{"formula": "TiRb2Br2Cl4", "sg": "I4/mmm", "xc": "r2SCAN+rVV10", "hole effective mass mh* in the (001) plane [m_e]": 2.3, "c-axis hole effective mass [m_e]": 0.95}